DFT results

Task: estimate the PET-OMat-S (machine-learned potential) result for Mo3Cr2C2N3 (I4mm).
Answer: formation energy from the elements -0.14 eV per atom

Q: What does PBEsol give for Na4Si3Ge (Pmm2)?
A: The formation energy from the elements is 0.01 eV per atom.